Calculated properties

crystal	symmetry	theory	remark	mean atomic volume [Å3/atom]
Mn7Co	Fm-3m	HSE06 hybrid DFT	not the ground state; doubtful	10.2
Sc2RuPt	Fm-3m	GGA-PBEsol	-	16.4